Within DFT-PBEsol, rhombohedral MgS (R3m) is found to have an energy relative to the P42/mnm phase of -26.58 meV per atom.
Within RPA@r2SCAN, cubic BeO (F-43m) is found to have an energy relative to the P42/mnm phase of -15.02 meV per atom.
Within HSE12s+SOC, tetragonal Zr2N (I4_1/amd) (remark: doubtful: it includes the strain energy of another functional's geometry) is found to have an energy relative to the P42/mnm phase of -1.35 meV per atom.